DFT results

Ti12AlCd3P2 (titanium aluminum cadmium phosphide) (space group P-6); DFT-r2SCAN; D(E) averaged from about 0.4 eV below to about 0.4 eV above EF 1.119 states/eV per atom; E_mix (ref. Ti6Cd2P and Ti6Al2P, both P-62m) 6.675 meV per atom
La2Ni3Si2 (lanthanum nickel silicide), (001) slab, approximately 12 Å thick, indexed in the ordered unit cell, with Pt on the outermost Ni sites; DFT-PBEsol; D(E) averaged from about 0.2 eV below to about 0.2 eV above EF 0.638 states/eV per atom
intermetallic Pd4CuAl3 (110) (space group P4/mmm), 4.3 Å slab; DFT-HSE06; vacuum work function 4.65 eV
Mg8SbAs3N2 (space group Amm2); DFT-PBEsol; atomic volume 17.4 Å^3/atom
silver zinc phosphate (100) (space group I-4), 12.8 Å slab; DFT-PBEsol; electron affinity χ 5.02 eV
YZrSb (yttrium zirconium antimonide) (space group I4/mmm); DFT (LDA); D(E) averaged from about 0.4 eV below to about 0.4 eV above EF 0.955 states/eV per atom
LaSc2Ga2 (space group I4/mmm), Zr substituting for Sc, 1 in 10; DFT-r2SCAN; a-axis lattice constant 4.433 Å; lattice constant c 12.30 Å; average distance from the dopant site to its 8 nearest neighbors 2.985 Å; change in average atomic volume -0.130 %
intermetallic RuRh3 (space group Pm-3m); vdW-DF-cx; D(E) averaged from about 0.4 eV below to about 0.4 eV above EF 1.260 states/eV per atom
Ti3Pt2NiSi3 (titanium platinum nickel silicide) (space group Imm2), (100) face, 8.1 Å slab; r2SCAN+rVV10; vacuum work function 4.23 eV
LaY2Ni2Au2 (space group P-1); SCAN+rVV10; D(E) averaged from about 0.4 eV below to about 0.4 eV above EF 0.667 states/eV per atom
HfSTe (space group Pm), freestanding sheet, layer count 2; r2SCAN+D3(BJ); D(E) averaged from about 0.2 eV below to about 0.2 eV above EF 0.081 states/eV per atom
intermetallic Sc5PtIn4 (101) (space group P4/mmm), 9.6 Å slab; SG4; D(E) averaged from about 0.2 eV below to about 0.2 eV above EF 0.913 states/eV per atom
VRuCoSi3 (vanadium ruthenium cobalt silicide) (space group R3m), palladium at the ruthenium position, sublattice concentration 1/4; r2SCAN+SOC; ΔE_sub 0.21 eV
Tb2B2C3 (100) (space group Cmmm), 5.0 Å slab; DFT-PBEsol; ⟨dNN⟩ 1.727 Å; distance between the top and bottom atomic planes of the slab 3.433 Å; smallest interatomic separation 1.333 Å
intermetallic ZrTi5NbBi (space group Amm2); DFT-r2SCAN (remark: doubtful: the cell and its end members may not have kept one structure); E_mix (ref. Ti6NbBi and Zr6NbBi, both Amm2) 5.089 meV per atom
AlLi2BS4 (space group I-4), germanium at the boron position, sublattice concentration 1/8; r2SCAN+D3(BJ); total magnetic moment per cell 1 μB; maximum atom-resolved spin moment 0.206 μB
intermetallic Ba2Ir3AgSn4 (space group C222), aluminum at the tin position (site 1 of 3), sublattice concentration 1/12; OFR2 (remark: doubtful: it includes the strain energy of another functional's geometry); ΔE_sub -0.07 eV
intermetallic MgLaCuGa2 (100) (space group I-4m2), 4.3 Å slab; SG4; D(E) averaged from about 0.2 eV below to about 0.2 eV above EF 0.863 states/eV per atom
Pt9Pd2Au (space group P4/mmm), neutral Pt vacancy (site 2 of 4), 24-atom cell, from the pure elements; SCAN+rVV10 (remark: doubtful: it includes the strain energy of another functional's geometry); E_form 1.04 eV
Co6Al5Ge (cobalt aluminum germanide) (space group Cmmm), (010) face, 12.0 Å slab; PET-OMat-S (machine-learned potential); surface energy σ 1.84 J/m2
Zn4CdSeTe4 (space group Cm), antimony at the cadmium position, sublattice concentration 1/5; DFT-HSE06 (remark: doubtful); computed widest gap in the density of states around EF 0.961 eV
Mn6Al2GaB6 (space group C2/m); DFT-PBEsol; D(E) averaged from about 0.4 eV below to about 0.4 eV above EF 0.614 states/eV per atom; electron spin polarization in an energy window around EF 15.07 %; maximum atom-resolved spin moment 0.380 μB; E_mix (ref. Mn2AlB2 and Mn2GaB2, both Cmmm) -0.448 meV per atom
HfZr5Ru4 (space group P4/mmm), (110) surface, 9.1 Å film; r2SCAN+SOC; D(E) averaged from about 0.2 eV below to about 0.2 eV above EF 0.689 states/eV per atom
discandium carbide (space group R-3m); DFT (LDA); D(E) averaged from about 0.2 eV below to about 0.2 eV above EF 0.886 states/eV per atom; ⟨vF⟩ 1.796 10⁵ m/s